Crystal, Symmetry, Case, lab value, Method, Remark, Result
NbMoNi2Al4, P-4m2, -, -, PBEsol, -, N(E) within ~0.4 eV of EF 0.861 states/eV per atom
Ni5Ge3, P63/mcm, "neutral Ni interstitial, 32-atom cell, Ni-rich", -, LDA, doubtful: it includes the strain energy of another functional's geometry, formation energy E_f -0.66 eV
tetragonal MgZn₂Se₃, "I4̄m2, no. 119", "(100) facet, 8.1 Å thick film", -, r²SCAN, -, computed lowest direct bandgap 2.672 eV
Zr5TiZn6, Cmmm, "(010) surface, 20.7 Å film", -, LDA, -, workfunction 4.19 eV
TaNi5, Cmmm, -, -, HSE06, -, N(E) within ~0.4 eV of EF 0.472 states/eV per atom
monoclinic Bi₂Se₃ (bismuth triselenide), "P2₁/m, no. 11", -, Bi2Se3 (R-3m): formation enthalpy -140.2 kJ/mol, r2SCAN+rVV10, doubtful: it includes the strain energy of another functional's geometry, heat of formation -0.42 eV atom⁻¹
orthorhombic Sc₅Si₂Te₂, "Cmce, no. 64", "(110) facet, 12.9 Å thick film", -, HSE12, -, N(E) within ~0.2 eV of EF 0.556 states/eV per atom
HfTiN, P3m1, "(11-20) surface, 12.4 Å film", -, HSEsol, -, workfunction 3.07 eV
LiYS2, I41/amd, "(001) surface, 11.0 Å film", -, PBEsol, -, electron affinity (EA) 3.33 eV
trigonal HgAs₂, "P3̄m1, no. 164", "(101̄1) facet, 13.9 Å thick film", -, PBEsol, -, computed band-gap energy 0.00 eV
hexagonal NbSe₂ (niobium(IV) selenide), "P6₃/mmc, no. 194", "substitutional Sc on the Nb site (site 2 of 2), 1 out of 12", -, HSE06+D3(BJ), doubtful: it includes the strain energy of another functional's geometry, substitution energy -0.64 eV
HfTiZn2, Fm-3m, "Hg substituting for Zn, 1 in 16", -, optB86b-vdW, -, N(E) within ~0.4 eV of EF 0.672 states/eV per atom
tetragonal Hf₂FeIr₂CuGa₂, "P4̄m2, no. 115", -, -, PBEsol, -, N(E) within ~0.4 eV of EF 0.483 states/eV per atom; spin polarization around the Fermi energy 21.45 %; maximum atom-resolved spin moment 0.466 Bohr magnetons
tetragonal MgCd₆ZnSe₈, "I4̄m2, no. 119", "neutral Zn antisite on the Cd site, 32-atom host supercell", -, r²SCAN, -, mean radial displacement of the defect's first coordination shell (positive outward) -0.152 angstrom; maximum atomic displacement in the host lattice 0.155 angstrom
Zr3TiO8, Pm, -, -, r²SCAN, doubtful: two programs disagree under PBEsol, refractive index at a wavelength of 589 nm 2.226
AlB2-type zirconium boride, -, "substitutional Mg on the Zr site, 1 out of 8", -, MS0, -, N(E) within ~0.4 eV of EF 0.131 states/eV per atom
MgRuGa, -, "(100) film, thickness t ≈ 10 Å (ordered-cell indices), In substitution at the outermost Ga sites", -, PBEsol, -, N(E) within ~0.2 eV of EF 0.753 states/eV per atom
tetragonal Ti₂IrRh₉, "P4/mmm, no. 123", "neutral Rh vacancy (site 4 of 4), 48-atom host supercell", -, HISS, -, N(E) within ~0.4 eV of EF 0.518 states/eV per atom
tetragonal CaTi₂Ga₄, "I4/mmm, no. 139", "(100) facet, 3.4 Å thick film", -, PBEsol+DMFT, -, maximum long-time d-shell magnetic moment in the paramagnetic phase 0.325 Bohr magnetons; highest instantaneous on-site magnetic moment of the d electrons 1.712 Bohr magnetons; quasiparticle mass renormalisation 1.169
tetragonal IrRhNi₂, "I4̄m2, no. 119", "(100) facet, 7.2 Å thick film", -, r²SCAN, -, computed band-gap energy 0.00 eV
orthorhombic Cs₃RbPt₂Bi₄, "Amm2, no. 38", -, -, PBEsol, -, CBM effective mass 0.17 m₀
tetragonal VNi₁₂Ga₃, "P4/mmm, no. 123", "substitutional Zn on the Ni site (site 2 of 5), 8.33% Zn-doped", -, r²SCAN, -, N(E) within ~0.4 eV of EF 0.598 states/eV per atom; net spin magnetisation per cell 0.000 Bohr magnetons; maximum atom-resolved spin moment 0.000 Bohr magnetons
triclinic LiHFeAsO₅, "P1̄, no. 2", "substitutional N on the O site (site 4 of 5), 1 out of 20", -, r²SCAN, not the ground state, a-axis lattice constant 5.275 angstrom; b lattice parameter 5.453 angstrom; cell parameter along the c axis 7.404 angstrom; per-atom volume change ΔV/V0 -0.587 %
trigonal NbFe₈Al₃, "P3m1, no. 156", "substitutional Pb on the Al site (next to 3 Al, 12 Fe and 1 Nb), 1 out of 9", -, TM, -, N(E) within ~0.4 eV of EF 0.803 states/eV per atom; spin polarization around the Fermi energy -1.09 %; net spin magnetisation per cell 44.04 Bohr magnetons; maximum atom-resolved spin moment 2.088 Bohr magnetons
monoclinic Mo₂N₃, "Cm, no. 8", "(010) facet, 8.5 Å thick film", -, r²SCAN, -, average nearest-neighbour interatomic distance 1.983 angstrom; vertical distance between the film's topmost and bottommost nuclei 7.144 angstrom; shortest interatomic distance d_min 1.880 angstrom
trigonal ScInAl₂N₄, "P3m1, no. 156", "neutral In antisite on the Sc site (site 2 of 2), 48-atom host supercell", -, HSE06, -, computed maximum bandgap in the neighbourhood of the Fermi energy 1.917 eV; computed HOMO-LUMO energy gap ΔEHL 1.917 eV
HfCrFeAl, F-43m, "Zn substituting for Fe, 1 in 8", -, PBEsol, -, computed HOMO-LUMO energy gap ΔEHL 0.000 eV
cubic PtCuAl, "F4̄3m, no. 216", "(110) facet, 4.1 Å thick film", -, vdW-DF3-opt1, -, workfunction 4.84 eV
kieserite-type H₂NiSeO₅, -, "neutral O vacancy (next to 2 H), 36-atom host supercell", -, GW (G₀W₀@r2SCAN), -, computed maximum bandgap in the neighbourhood of the Fermi energy 5.327 eV; computed HOMO-LUMO energy gap ΔEHL 5.327 eV
monoclinic Pd₈Cu₂In, "C2/m, no. 12", -, -, r²SCAN, -, computed band-gap energy 0.00 eV
monoclinic Cu₂CdSiS₃Se, "Cm, no. 8", "(010) facet, 3.9 Å thick film", -, HSE06, -, electron affinity (EA) 3.50 eV
tetragonal Mo₂RhNi, "I4/mmm, no. 139", "(100) facet, 7.5 Å thick film", -, r²SCAN, -, surface energy 2.76 J/m2